| Formula | Method | Minimum adsorbate–surface B–Ir distance [Å] | Minimum adsorbate–surface H–Ir distance [Å] | Internal B-H bond length of the adsorbate [Å] |
|---|---|---|---|---|
| BH₂_ads on iridium (111) | rev-vdW-DF2 | 2.05 | 1.80 | 1.36 |